According to r2SCAN meta-GGA, a molybdenum dopant on a tungsten site in HfW₂O₈ (hafnium tungstate) (P-3m1) (1 in 6) has a calculated widest gap near the Fermi level of 4.086 eV and a calculated gap between filled and empty levels of 4.086 eV. According to r2SCAN+SOC, a neutral selenium monovacancy (site 3 of 4) in a sheet of Ta₃WSe₈ (36-atom cell, from the pure elements) (remark: doubtful: it includes the strain energy of another functional's geometry) has a formation energy of 2.8 eV.